When Pd<sub>2</sub>AuSn<sub>2</sub> [#156] is calculated with PBEsol, the (ρλ)_c is 24.19 10⁻¹⁶ Ω m².
We ran r2SCAN on HfAgIn [#194] (on the lattice of HfPdIn) and found that its (ρλ)_c is 4.989 10⁻¹⁶ Ω m².
We ran r2SCAN on LaGa<sub>2</sub>Ge<sub>2</sub> [#164] and found that its (ρλ)_c is 67.20 10⁻¹⁶ Ω m².
When Ta<sub>4</sub>NiAl [#97] is calculated with r2SCAN, the (ρλ)_c is 13.41 10⁻¹⁶ Ω m².
We ran r2SCAN on HfV<sub>2</sub>C<sub>2</sub>N [#156] and found that its (ρλ)_c is 46.78 10⁻¹⁶ Ω m².
When HfZrSn<sub>2</sub>As<sub>2</sub> [#99] is calculated with PBEsol, the (ρλ)_c is 21.70 10⁻¹⁶ Ω m².
We ran r2SCAN on LaRu<sub>2</sub>Ga<sub>2</sub>B [#123] and found that its (ρλ)_c is 34.67 10⁻¹⁶ Ω m².
When TaV [#129] (2 + 2 superlattice) is calculated with r2SCAN, the (ρλ)_c is 5.513 10⁻¹⁶ Ω m².